Computed values

1. Ca2IBrF2 (P4mm, tetragonal): vdW-DF3-opt2 formation energy -3.02 eV per atom
2. ordered VGa0.5Al2.5 (P-4m2, tetragonal): r2SCAN meta-GGA formation energy -0.32 eV per atom
3. MoZrGe (Pnma, orthorhombic): r2SCAN meta-GGA formation energy -0.65 eV per atom
4. Pt4PaTh (I4mm, tetragonal): r2SCAN meta-GGA formation energy -1.25 eV per atom